Crystal & System & Method & Remark & Mean Br–Rh pair ICOHP at the fcc adsorption site (added Br coordinated by 3 Rh) [eV] & Mean ICOBI bond order of the Br–Rh bonds of an fcc-site Br adatom bonded to 3 Rh \\
\hline
Br adsorbed on clean Rh(111), coverage 4.0 nm⁻² & 0.75 nm² cell & r2SCAN+rVV10 & from a provisional projection; r2SCAN+rVV10's magnetism here may be an artefact & -1.73 & 0.27 \\